Calculated properties

Pb2NbZrO6 in P4/mmm, No. 123, +2% biaxial strain in the (001) plane, other dimensions held
functional: r²SCAN
calculated band gap: 0.0 eV

Ta3NbS10 in P4mm
functional: PW91
calculated band gap: 0.0 eV

CoRu2Ni in Cm, No. 8
functional: GGA-PBE
calculated band gap: 0.0 eV

ZrV3N4 in Cmmm, No. 65
functional: GGA-PBE
remark: not the ground state; doubtful
calculated band gap: 0.0 eV